Relaxed structures from a DFT study of these cases:
- a Ga dangling bond (backed by three N) with added OH near the interface of Si3N4 on the polar faces of GaN
- a Ga dangling bond (backed by three N) near the interface of Si3N4 on the polar faces of GaN

They can include metastable forms and reference structures, such as a clean host or a free molecule. Learned potentials proposed many of the starting structures, and made any amorphous part.

A periodic cell (Ga75H21N146OSi50), relaxed in r2SCAN:
293
Lattice="11.4786 0 0 -0.4415 11.4701 0 -0.2932 -0.2245 23.9293" pbc="T T T"
H 7.242 10.31 0.025
N 10.16 1.235 0.448
N 0.032 6.633 0.548
N 9.183 4.407 0.69
N 1.686 0.437 0.844
N 6.993 1.97 0.801
N 3.838 2.717 0.844
N 0.761 3.57 0.842
N 6.133 4.985 0.768
N 2.167 8.861 0.832
N 10.539 9.64 0.783
N 4.303 11.094 0.786
N 3.057 5.78 0.866
N 8.304 7.36 0.928
N 5.265 8.083 0.894
N 7.418 10.409 1.014
Ga 8.738 2.503 1.252
Ga 10.135 7.844 1.348
Ga 9.232 10.977 1.317
Ga 6.529 0.278 1.449
Ga 0.403 1.683 1.361
Ga 5.692 3.176 1.409
Ga 10.95 4.879 1.422
Ga 4.753 6.266 1.412
Ga 1.784 7.033 1.365
Ga 0.841 10.187 1.385
Ga 3.373 0.905 1.457
Ga 2.583 4.09 1.466
Ga 7.846 5.565 1.461
Ga 3.917 9.342 1.493
Ga 6.999 8.619 1.558
N 0.356 1.747 3.339
N 8.798 2.51 3.27
N 10.967 4.838 3.342
N 10.107 7.853 3.311
N 9.221 10.943 3.297
N 6.534 0.202 3.403
N 3.474 0.953 3.408
N 5.655 3.266 3.37
N 2.571 4.008 3.409
N 7.876 5.555 3.381
N 4.816 6.323 3.383
N 1.693 7.095 3.351
N 3.91 9.369 3.413
N 0.815 10.129 3.361
N 7.003 8.618 3.462
Ga 1.682 0.456 3.987
Ga 10.091 1.242 3.991
Ga 7.014 2.002 3.957
Ga 3.902 2.74 4.027
Ga 0.803 3.515 3.997
Ga 9.211 4.273 3.983
Ga 6.103 5.036 4.018
Ga 3.025 5.814 3.981
Ga -0.051 6.608 4.016
Ga 8.353 7.341 4.016
Ga 2.122 8.867 4.019
Ga 10.531 9.652 3.974
Ga 7.457 10.432 4.005
Ga 5.231 8.088 4.056
Ga 4.345 11.163 4.055
N 7.01 1.994 5.928
N 9.216 4.281 5.934
N 3.023 5.814 5.946
N 10.529 9.654 5.935
N 1.688 0.464 5.962
N 10.093 1.23 5.955
N 3.904 2.751 5.979
N 0.809 3.518 5.953
N 6.117 5.041 5.96
N -0.065 6.59 5.963
N 8.345 7.351 5.957
N 5.229 8.101 5.989
N 2.13 8.882 5.968
N 7.457 10.42 5.957
N 4.345 11.166 6
Ga 6.565 0.216 6.594
Ga 3.447 0.973 6.618
Ga 0.378 1.739 6.62
Ga 8.764 2.499 6.587
Ga 5.679 3.252 6.587
Ga 2.576 4.033 6.594
Ga 10.98 4.796 6.59
Ga 7.886 5.561 6.563
Ga 4.785 6.306 6.598
Ga 1.713 7.093 6.593
Ga 10.104 7.885 6.602
Ga 7.006 8.631 6.576
Ga 3.895 9.374 6.606
Ga 0.809 10.156 6.618
Ga 9.218 10.917 6.609
N 8.761 2.503 8.54
N 5.677 3.248 8.537
N 10.993 4.799 8.542
N 7.884 5.574 8.5
N 4.789 6.296 8.546
N 1.718 7.098 8.536
N 6.998 8.634 8.519
N 3.893 9.359 8.546
N 6.556 0.202 8.555
N 3.449 0.977 8.58
N 0.387 1.737 8.594
N 2.576 4.032 8.552
N 10.111 7.913 8.552
N 0.817 10.153 8.59
N 9.219 10.916 8.57
Ga 9.206 4.308 9.13
Ga -0.054 6.609 9.14
Ga 8.337 7.362 9.123
Ga 5.237 8.089 9.141
Ga 10.085 1.234 9.199
Ga 6.995 1.986 9.193
Ga 3.907 2.775 9.194
Ga 0.833 3.524 9.236
Ga 6.133 5.029 9.157
Ga 3.014 5.812 9.197
Ga 2.136 8.868 9.225
Ga 7.45 10.402 9.188
Ga 4.331 11.141 9.151
Ga 1.699 0.448 9.266
Ga 10.546 9.687 9.29
N 8.348 7.386 11.037
N 10.067 1.247 11.14
N 9.199 4.346 11.053
N 6.145 5.001 11.105
N 3.005 5.814 11.145
N -0.058 6.643 11.06
N 5.247 8.056 11.077
N 4.294 11.089 11.091
N 6.994 1.964 11.161
N 3.91 2.783 11.15
N 0.828 3.536 11.234
N 2.149 8.843 11.183
N 7.438 10.396 11.152
N 1.72 0.434 11.26
N 10.558 9.753 11.324
Ga 6.491 0.153 11.722
Ga 3.51 0.968 11.696
Ga 8.776 2.57 11.705
Ga 10.959 4.876 11.656
Ga 7.875 5.632 11.718
Ga 4.8 6.261 11.709
Ga 10.093 7.906 11.738
Ga 7 8.593 11.71
Ga 5.688 3.24 11.798
Ga 1.674 7.062 11.82
Ga 3.936 9.285 11.761
Ga 0.35 1.722 11.852
Ga 2.6 4.07 11.905
Ga 9.125 11.007 11.887
Ga 0.93 10.107 12.022
H 0.239 1.524 13.39
N 6.078 -0.082 13.534
O 3.866 1.295 13.579
N 8.951 2.95 13.554
N 10.794 5.2 13.588
N 8.08 5.774 13.633
N 4.971 6.113 13.609
N 9.996 7.818 13.634
N 6.977 8.269 13.594
N 1.407 7.119 13.745
N 4.053 8.687 13.748
H 3.434 2.156 13.784
N 2.975 4.164 13.8
N 9.006 -0.013 13.933
N 5.62 3.186 13.854
H -0.017 4.533 14.009
N 1.556 9.812 13.966
H 6.583 3.411 14.116
Si 9.148 4.57 14.084
H 4.264 9.627 14.123
Si 8.397 7.417 14.154
Si 5.485 7.613 14.202
Si -0.218 6.835 14.27
Si 4.585 4.636 14.356
Si 5.435 1.259 14.486
H 0.44 2.655 14.461
Si 2.383 8.336 14.489
H 9.299 10.961 14.485
Si 6.927 11.178 14.624
Si 8.79 1.711 14.714
N 7.197 1.364 15.233
N 0.543 3.396 15.159
Si 2.17 3.887 15.294
Si 0.887 10.598 15.262
N 1.504 0.805 15.526
N 10.661 10.632 15.687
N 9.197 4.329 15.751
N 4.636 0.412 15.946
N 10.072 1.829 15.911
N 3.352 2.713 15.888
N 5.69 7.639 15.912
N 8.466 7.853 15.86
N 6.582 10.166 15.936
N -0.388 6.783 16.019
N 4.705 4.812 16.09
Si 10.599 3.449 16.178
N 2.803 8.039 16.176
Si -0.127 0.795 16.288
Si 3.01 1.141 16.32
H 9.04 5.119 16.362
N 1.955 5.247 16.4
Si 7.035 8.583 16.446
Si 9.803 7.58 16.903
Si 4.374 7.916 16.912
N 1.29 10.026 16.904
Si 5.264 10.849 16.934
H 6.39 2.015 17.035
Si 4.541 3.322 16.993
Si 3.452 5.378 17.209
Si 0.497 5.742 17.157
Si -0.365 10.19 17.307
N 11.068 4.198 17.617
Si 2.512 9.161 17.612
N 4.253 9.553 17.559
N 5.7 2.339 17.721
H 6.809 6.036 17.844
N 10.305 8.906 17.949
N -0.157 0.307 18.011
N 2.574 1.336 17.96
N 9.396 6.427 18.092
N 4.064 6.682 18.107
N 6.863 0.105 18.183
N 3.499 3.991 18.21
N 7.089 8.753 18.161
H 2.018 0.606 18.378
H 8.746 2.128 18.646
N 0.606 6.735 18.594
Si 7.925 5.982 18.8
Si 7.375 10.345 18.889
Si 2.665 2.725 18.951
N 9.637 2.194 19.132
Si 10.06 3.875 19.059
Si 5.927 1.262 19.153
N 8.354 4.417 19.34
N 2.103 8.841 19.346
Si 10.357 0.674 19.43
Si 10.565 6.502 19.376
N 8.979 10.658 19.519
Si 6.5 8.113 19.726
Si 10.112 9.286 19.653
Si 4.275 6.266 19.832
Si 1.604 7.259 19.949
N 4.978 -0.068 19.959
N 1.286 3.02 19.973
N 3.796 2.301 20.146
N 10.924 4.969 20.082
N 5.428 4.894 20.175
N 2.563 5.85 20.281
N 7.499 6.85 20.255
N 9.9 7.76 20.325
N 4.893 7.912 20.281
N 6.638 9.742 20.325
N 6.396 2.466 20.373
Si 7.114 4.029 20.441
N 2.141 0.31 20.526
Si 1.12 4.646 20.62
N -0.029 9.88 20.61
Si 1.717 10.055 20.595
Si 3.775 0.736 20.804
Si 4.894 3.361 20.764
Si 4.781 9.729 20.809
N 10.986 0.928 21.145
Si 1.127 1.591 21.064
H -0.389 10.693 21.125
Si 8.694 7.364 21.476
H 0.164 8.227 21.529
N 0.705 7.362 21.57
N 3.14 9.868 21.686
Si 7.261 10.086 21.923
N 8.363 0.279 22.154
N 7.364 4.295 22.18
N 0.772 4.826 22.33
N 8.207 8.739 22.328
N 4.52 3.634 22.424
N 9.546 6.022 22.371
N 5.531 10.141 22.413
H 7.561 0.817 22.505
N 4.079 0.935 22.481
Si 9.802 1.255 22.505
N 1.674 2.297 22.546
N 10.12 3.03 22.526
H 5.499 6.12 22.568
Si -0.163 6.235 22.655
Si 8.969 4.392 22.841
Si 5.789 4.721 22.947
Si 0.379 3.349 23.049
Si 4.052 10.823 22.965
Si 3.429 2.403 23.051
H 1.933 8.635 23.739
H 10.173 9.399 23.691
H 7.957 7.291 23.847
H 5.01 7.915 23.803

A periodic cell (Ga75H21N146OSi50), relaxed in HSE06:
293
Lattice="11.4786 0 0 -0.4415 11.4701 0 -0.2932 -0.2245 23.9293" pbc="T T T"
H 7.246 10.305 0.023
N 10.162 1.232 0.446
N 0.03 6.631 0.539
N 9.185 4.406 0.684
N 6.996 1.967 0.818
N 3.84 2.715 0.838
N 0.763 3.568 0.835
N 6.135 4.983 0.762
N 2.168 8.86 0.836
N 10.54 9.638 0.789
N 4.306 11.089 0.778
N 1.688 0.435 0.862
N 3.057 5.779 0.884
N 8.308 7.36 0.928
N 5.267 8.081 0.898
N 7.42 10.404 1.011
Ga 8.742 2.502 1.252
Ga 10.136 7.842 1.35
Ga 9.233 10.974 1.318
Ga 6.531 0.272 1.449
Ga 0.405 1.683 1.36
Ga 5.692 3.176 1.407
Ga 10.952 4.878 1.413
Ga 4.756 6.263 1.414
Ga 1.781 7.032 1.364
Ga 0.842 10.184 1.393
Ga 3.379 0.903 1.452
Ga 2.584 4.084 1.464
Ga 7.848 5.564 1.455
Ga 3.919 9.339 1.494
Ga 7.002 8.617 1.561
N 0.356 1.746 3.339
N 8.801 2.509 3.27
N 10.969 4.837 3.335
N 10.108 7.85 3.313
N 9.222 10.941 3.299
N 6.535 0.198 3.403
N 3.479 0.951 3.405
N 5.656 3.265 3.369
N 2.571 4.004 3.408
N 7.878 5.553 3.377
N 4.818 6.32 3.385
N 1.692 7.094 3.351
N 3.912 9.367 3.413
N 0.816 10.126 3.366
N 7.006 8.615 3.464
Ga 1.685 0.455 3.982
Ga 10.093 1.24 3.991
Ga 7.016 2 3.951
Ga 3.904 2.738 4.026
Ga 0.803 3.514 3.995
Ga 9.213 4.272 3.979
Ga 6.106 5.034 4.017
Ga 3.026 5.811 3.975
Ga -0.051 6.605 4.015
Ga 8.354 7.337 4.016
Ga 2.123 8.864 4.02
Ga 10.532 9.65 3.976
Ga 7.459 10.43 4.006
Ga 5.232 8.086 4.056
Ga 4.346 11.16 4.056
N 7.012 1.991 5.925
N 9.217 4.279 5.932
N 3.024 5.811 5.943
N 10.53 9.651 5.936
N 1.69 0.462 5.96
N 10.094 1.227 5.955
N 3.905 2.748 5.978
N 0.81 3.516 5.951
N 6.119 5.039 5.959
N -0.064 6.587 5.962
N 8.346 7.348 5.957
N 5.23 8.099 5.99
N 2.132 8.879 5.969
N 7.458 10.417 5.958
N 4.346 11.163 6
Ga 6.566 0.214 6.592
Ga 3.449 0.97 6.616
Ga 0.38 1.737 6.617
Ga 8.765 2.497 6.583
Ga 5.681 3.249 6.584
Ga 2.578 4.031 6.59
Ga 10.98 4.794 6.588
Ga 7.888 5.557 6.562
Ga 4.786 6.303 6.596
Ga 1.714 7.089 6.591
Ga 10.105 7.882 6.601
Ga 7.007 8.628 6.575
Ga 3.897 9.372 6.606
Ga 0.81 10.154 6.615
Ga 9.219 10.915 6.609
N 8.761 2.501 8.537
N 5.678 3.245 8.535
N 2.578 4.029 8.549
N 10.993 4.797 8.54
N 7.885 5.571 8.499
N 4.79 6.293 8.544
N 1.718 7.095 8.535
N 6.999 8.631 8.519
N 3.895 9.357 8.546
N 6.557 0.199 8.554
N 3.451 0.973 8.578
N 0.389 1.734 8.591
N 10.112 7.91 8.552
N 0.817 10.151 8.588
N 9.22 10.913 8.57
Ga 9.207 4.304 9.127
Ga -0.053 6.606 9.139
Ga 8.337 7.359 9.122
Ga 5.238 8.085 9.14
Ga 10.086 1.232 9.195
Ga 6.996 1.984 9.19
Ga 3.909 2.771 9.19
Ga 0.835 3.522 9.231
Ga 6.133 5.025 9.155
Ga 3.015 5.809 9.195
Ga 2.136 8.865 9.221
Ga 7.45 10.399 9.187
Ga 4.333 11.138 9.151
Ga 1.701 0.445 9.262
Ga 10.547 9.684 9.288
N 8.348 7.382 11.036
N 10.068 1.245 11.136
N 3.912 2.779 11.147
N 9.201 4.342 11.051
N 6.146 4.997 11.103
N 3.006 5.812 11.144
N -0.058 6.64 11.059
N 5.248 8.051 11.077
N 4.295 11.085 11.093
N 6.995 1.962 11.158
N 0.831 3.535 11.227
N 2.149 8.84 11.18
N 7.438 10.392 11.153
N 1.723 0.43 11.255
N 10.558 9.749 11.323
Ga 6.493 0.151 11.721
Ga 3.512 0.965 11.696
Ga 8.777 2.566 11.702
Ga 10.96 4.872 11.653
Ga 7.877 5.628 11.715
Ga 4.801 6.256 11.708
Ga 10.091 7.901 11.737
Ga 7 8.587 11.71
Ga 0.353 1.721 11.84
Ga 5.688 3.236 11.796
Ga 1.673 7.061 11.818
Ga 3.935 9.279 11.756
Ga 2.603 4.067 11.9
Ga 9.126 11.006 11.881
Ga 0.93 10.104 12.017
H 0.243 1.523 13.384
N 6.082 -0.071 13.534
O 3.871 1.298 13.577
N 8.952 2.947 13.55
N 10.799 5.194 13.586
N 8.085 5.767 13.629
N 4.974 6.102 13.608
N 9.992 7.808 13.631
N 6.975 8.256 13.594
N 1.401 7.123 13.742
N 4.051 8.678 13.744
H 3.442 2.155 13.79
N 2.974 4.162 13.799
N 9.004 -0.007 13.936
N 5.618 3.177 13.857
H -0.016 4.53 14.012
N 1.555 9.81 13.964
H 6.578 3.404 14.121
Si 9.155 4.566 14.078
H 4.266 9.613 14.121
Si 8.395 7.405 14.153
Si 5.483 7.602 14.198
Si -0.222 6.83 14.266
Si 4.579 4.627 14.357
Si 5.438 1.267 14.486
H 0.448 2.651 14.468
Si 2.38 8.336 14.486
H 9.296 10.97 14.489
Si 6.925 11.188 14.627
Si 8.793 1.713 14.715
N 7.199 1.368 15.237
N 0.549 3.393 15.162
Si 2.174 3.891 15.295
Si 0.891 10.596 15.262
N 1.509 0.802 15.529
N 9.202 4.323 15.743
N 10.668 10.635 15.684
N 4.639 0.42 15.944
N 10.08 1.829 15.907
N 3.354 2.715 15.884
N 5.689 7.637 15.908
N 8.463 7.848 15.858
N 6.581 10.168 15.933
N -0.393 6.777 16.014
N 4.695 4.809 16.09
Si 10.603 3.448 16.173
N 2.804 8.039 16.174
Si -0.12 0.795 16.285
Si 3.014 1.143 16.319
H 9.044 5.111 16.356
N 1.95 5.245 16.403
Si 7.032 8.584 16.438
Si 9.802 7.575 16.899
Si 4.375 7.917 16.907
N 1.29 10.024 16.901
Si 5.265 10.852 16.93
H 6.377 2.003 17.031
Si 4.535 3.32 16.993
Si 3.446 5.378 17.208
Si 0.487 5.74 17.155
Si -0.364 10.19 17.303
N 4.25 9.554 17.547
N 11.062 4.203 17.613
Si 2.513 9.158 17.603
N 5.69 2.331 17.717
H 6.809 6.043 17.846
N 10.305 8.903 17.94
N -0.155 0.305 18.007
N 2.573 1.342 17.955
N 9.399 6.424 18.09
N 4.062 6.683 18.102
N 6.852 0.106 18.181
N 3.501 3.992 18.212
N 7.086 8.756 18.154
H 2.015 0.613 18.371
N 0.603 6.735 18.587
H 8.743 2.134 18.671
Si 7.929 5.985 18.799
Si 7.37 10.347 18.88
Si 2.671 2.723 18.952
Si 5.915 1.265 19.15
N 9.648 2.2 19.128
Si 10.061 3.881 19.054
N 8.356 4.42 19.341
N 2.106 8.837 19.336
Si 10.362 0.675 19.426
Si 10.566 6.505 19.374
N 8.978 10.661 19.506
Si 10.109 9.288 19.64
Si 6.5 8.114 19.717
Si 4.275 6.268 19.824
Si 1.602 7.257 19.936
N 4.981 -0.07 19.956
N 1.295 3.025 19.973
N 3.805 2.291 20.14
N 10.929 4.971 20.078
N 5.427 4.896 20.181
N 2.562 5.853 20.272
N 7.498 6.85 20.25
N 9.896 7.765 20.318
N 4.894 7.914 20.271
N 6.639 9.742 20.318
N 6.396 2.474 20.362
Si 7.11 4.039 20.437
N 2.14 0.31 20.517
Si 1.123 4.652 20.615
N -0.026 9.882 20.59
Si 1.72 10.055 20.579
Si 3.775 0.725 20.803
Si 4.897 3.356 20.761
Si 4.785 9.734 20.799
N 10.991 0.928 21.142
Si 1.132 1.595 21.058
H -0.384 10.694 21.105
N 0.695 7.355 21.549
Si 8.691 7.364 21.469
H 0.15 8.215 21.497
N 3.144 9.88 21.669
Si 7.264 10.082 21.914
N 8.372 0.27 22.155
N 7.365 4.295 22.174
N 0.772 4.825 22.324
N 8.201 8.733 22.323
N 4.523 3.626 22.419
N 9.544 6.02 22.362
N 5.534 10.14 22.401
H 7.569 0.812 22.488
N 4.076 0.931 22.479
Si 9.809 1.251 22.506
N 1.676 2.298 22.542
N 10.122 3.026 22.526
H 5.492 6.113 22.563
Si -0.169 6.23 22.642
Si 8.971 4.39 22.837
Si 5.789 4.716 22.939
Si 3.429 2.4 23.045
Si 0.379 3.348 23.043
Si 4.057 10.822 22.955
H 1.931 8.638 23.746
H 10.177 9.397 23.7
H 7.965 7.296 23.848
H 5.015 7.912 23.81
